{"formula": "HF/H3PO4 cleavage of the Si-O bond in Si(OH)F2-OH in water", "case": "3 extra explicit H2O, [preassociated etchant] = 1 M, associative mechanism", "xc": "r²SCAN-D4/SMD//B3LYP-D4", "remark": "this method missed its lab check; the change with temperature is unreliable", "log10 of the Eyring rate per bond in s⁻¹ (80 °C, 1 mol/L of preassociated etchant)": 7.5, "log10 of the Eyring rate per bond in s⁻¹ (160 °C, 1 mol/L of preassociated etchant)": 6.6}
{"formula": "amorphous indium zinc oxide with an atomic In:Zn ratio of 1:2", "case": "In atom (with a share of the trapped electrons; neighbours O at 2.06, 2.07, 2.23 and 2.27 Å; nearest metal In at 2.66 Å; 2.91 Å from the defect) at interstitial H (charge -1; as a hydroxyl; nearest metals Zn at 2.4 Å, Zn at 2.5 Å, In at 2.9 Å, Zn at 3.0 Å and In at 3.1 Å)", "xc": "HSE06 ΔSCF on r²SCAN geometries", "remark": "not checked against measurements; a learned potential made the glass; it may ionize in a larger cell; metals trap two of the electrons, and in HSE06 such forms are almost never as stable as charge +1; includes a lasting rearrangement of the glass; without the cell's charged background, about 0.2 eV higher per unit of positive charge", "core-level In 3d binding-energy shift (relative to its element's mean in the defect-free film) [eV]": -0.41}
{"formula": "Al(acac) adsorbed on Al/Ru-terminated RuAl(110)", "case": "acac: acetylacetonate", "xc": "optB88-vdW//rev-vdW-DF2", "remark": "the same calculation in rev-vdW-DF2 missed its lab check", "formation energy (against Al(s), CH4(g), H2O(g) and H2(g)) [eV]": 1.75}
{"formula": "gas-phase ligand-exchange reaction RuOF4 + AlH(CH3)2 → RuH(O)F3 + Al(CH3)2F", "xc": "r²SCAN-D4//ωB97X-D3(BJ)", "remark": "not checked against measurements; a far lower saddle may exist", "activation enthalpy at 298 K (from separated reactants, singlet path) [kJ/mol]": -53.4}
{"formula": "β-gallium sesquioxide", "sg": "C2/m, no. 12", "case": "sulfur on the oxygen site complexed with magnesium on the gallium site, +1 charge state, on the gallium site coordinated by 6 O at 1.94 to 2.07 Å and the oxygen site coordinated by 3 Ga at 1.84 to 1.94 Å", "xc": "DFT-r2SCAN", "Bader charge of Ga (one atom 3.9 Å from the defect's centre) [e]": 2.00, "Bader charge of Ga (one atom 4.0 Å from the defect's centre) [e]": 1.99, "Bader charge of O (one atom 5.3 Å from the defect's centre) [e]": -1.28, "Bader charge of O (one atom 5.5 Å from the defect's centre) [e]": -1.30, "Bader charge of Ga (one atom 5.6 Å from the defect's centre) [e]": 1.95, "Bader charge of O (one atom 6.3 Å from the defect's centre) [e]": -1.29}
{"formula": "extra Ni atom in porous organosilicate glass (SiCOH) with two methyl groups to three Si", "case": "E_F = (E_VBM + E_CBM)/2", "xc": "PBEsol on r²SCAN geometries", "remark": "not checked against measurements; the glass is a bond-switching model; a higher charge may be more stable", "most stable charge state [e]": 0.00}
{"formula": "amorphous InGaZnO4 with 6.9 OH per nm²", "case": "band of the skeletal bend at Al bonded to two Cl and two O (mixed with the Al-Cl stretch of Cl bonded to Al and In; Zn-O stretch of O bonded to Al and two Zn; one mode per cell) at the reacting site before the step O-AlCl2* + H2O → O-AlCl(OH)* + HCl (earlier: AlCl3 monomer binds at O-H and loses Cl as HCl), 1.2 nm² cell", "xc": "r²SCAN+rVV10", "remark": "not checked against measurements; one small patch, and a learned potential made the glass; less sure, as it couples to atoms that were held", "infrared intensity (per cell, field normal to the surface) [km/mol]": 32}
{"formula": "(010) molybdenum hemicarbide surface", "sg": "Pbcn, no. 60", "case": "ζ-Fe2N-type structure, axes a < c < b, 18.2 Å slab, relaxed in the 1×1 cell, cut between atomic planes 1.54 Å apart, with Mo and C outermost on both sides", "experimental value": "Mo2C (phase not stated): work function = 4.74 eV", "xc": "DFT-r2SCAN", "remark": "r2SCAN probably overstates the clean faces' magnetism", "work function [eV]": 4.12}
{"formula": "fcc Ir Σ9 (221)[1-10] symmetrical tilt grain boundary with Co impurity", "case": "solute on the Ir site 0.6 Å away from the interface plane, boundary area of 0.89 nm² per solute atom", "xc": "DFT-r2SCAN", "remark": "this method missed its lab check", "segregation energy from a substitutional site in bulk Ir (negative if bound) [eV]": 0.17}
{"formula": "scandium trialuminide", "sg": "Pm-3m, no. 221", "case": "randomly distributed B interstitials, defect-to-lattice-site ratio 2.9:100", "xc": "DFT-PBEsol", "shortest distance from B to the nearest B [Å]": 3.09, "shortest distance from B to the nearest Sc [Å]": 2.18, "shortest distance from B to the nearest Al [Å]": 2.06, "shortest distance from Sc to the nearest Sc [Å]": 3.87, "shortest distance from Sc to the nearest Al [Å]": 2.76, "shortest distance from Al to the nearest Al [Å]": 2.80}
{"formula": "amorphous In-Ga-Zn oxide (In:Ga:Zn = 2:1:1)", "case": "O atom (neighbours Ga at 1.85 Å (which has 4 O), Zn at 1.91 Å (4 O), In at 2.23 Å (5 O), In at 2.24 Å (6 O); 3.13 Å from the defect) at an O vacancy (charge +2; the missing O was bonded to 1 In and 2 Ga; nearest metals Ga at 1.7 Å, Ga at 2.2 Å, In at 2.3 Å, Zn at 3.1 Å and In at 3.3 Å)", "xc": "r²SCAN with half a core hole", "remark": "such values missed their lab check; a learned potential made the glass; includes a lasting rearrangement of the glass", "shift of the onset of the O K-edge absorption (relative to the same atom without the defect) [eV]": 0.28, "shift of the centroid of the O K-edge absorption (relative to the same atom without the defect) [eV]": 0.03}
{"formula": "diamond cubic elemental silicon", "sg": "Fd-3m, no. 227", "case": "chlorine interstitial complexed with a selenium substitutional, lowest-energy configuration for each charge state", "xc": "DFT-r2SCAN", "transition level above valence band (+1/0) [eV]": 0.74, "pressure coefficient of the transition level's height above the valence band (+1/0) [meV/GPa]": -12, "pressure coefficient of the transition level's depth below the conduction band (+1/0) [meV/GPa]": -6}
{"formula": "clean (10-10) facet of GaN", "case": "ordered monolayer of the carboxylic acid C7H5F9O2 (R-COOH → RCOO* + H*, R = 1H,1H,2H,2H-perfluorohexyl, H* on a surface anion)", "xc": "rev-vdW-DF2", "remark": "not checked against measurements; a small difference, which magnifies errors", "reaction energy per added molecule (on going from 2.03 to 2.43 per nm², negative if favourable) [eV]": -3.5, "reaction energy per added molecule (on going from 2.43 to 3.04 per nm², negative if favourable) [eV]": -4.2}
{"formula": "amorphous indium gallium oxide with an atomic In:Ga ratio of 1:2", "case": "Ga atom (bonded to 5 O at 1.91 to 2.00 Å), defect-free, melt-quenched sample 3", "xc": "r²SCAN with semicore states", "remark": "such values missed their lab check; a learned potential made the glass", "quadrupole coupling C_Q of ⁷¹Ga [MHz]": -14.4}
{"formula": "(11-20) zirconium boride surface", "sg": "P6/mmm, no. 191", "case": "AlB2-type structure, 15.8 Å thick slab, stepped surface, 5.49 × 7.10 Å cell, one of the two faces, outermost Zr atom", "xc": "DFT-r2SCAN", "Bader charge [e]": 1.44, "shortest Zr-B distance [Å]": 2.439}
{"formula": "α-cristobalite SiO2(101) with 4.9 single silanols per nm²", "case": "reaction O-Mn(EtCp)* + H2O + H2O → O-Mn(OH)* + EtCpH + H2O (co-reactant's ligand exchange; following O-H* + Mn(EtCp)2 → O-Mn(EtCp)* + EtCpH; the grafted Mn is bonded to one O and one OH of the surface), 1.63 nm² cell", "xc": "ωB97M-V//r²SCAN+rVV10", "remark": "r2SCAN+rVV10 missed its lab check on barriers", "activation barrier (from the adsorbed state) [eV]": 1.33, "transition-state energy (relative to the separated reactants) [eV]": -0.35, "reverse barrier (from the adsorbed products) [eV]": 1.11, "overall barrier (largest rise from any state to a later one, desorption included) [eV]": 1.99}